formula; space group; system; method; remark; result
Ga3AlP4; P-43m; Zr on Ga's site, an ordered alloy; DFT-r2SCAN; -; "QTAIM charge of the Zr atom with the defect in the +1 charge state 1.90 e; QTAIM charge of the Zr atom with the defect in the 0 charge state 1.69 e; QTAIM charge of the Zr atom with the defect in the -1 charge state 1.50 e"
F-terminated m-ZrO₂(1̄11) (18.0 F nm⁻²); -; "top Zr atom (originally bonded to 6 F; already out on the surface, 6.4 Å from its lattice site) carrying 2 OH (the surface has 2 F fewer), restructured surface, 1.33 nm² supercell"; r2SCAN+rVV10; "a state may be metastable; includes a rearrangement of the surface; the surface has many rebuilt forms, and lower ones may exist; the surface is metastable, as it has a lower form"; "Bader partial charge on the zirconium atom 2.80 e; combined Bader charge of the ligands -1.27 e; outward shift of the Zr atom -2.73 Å; smallest bond length linking the zirconium atom to the surface 2.05 Å; number of bonds anchoring the zirconium atom to the surface that remain 5"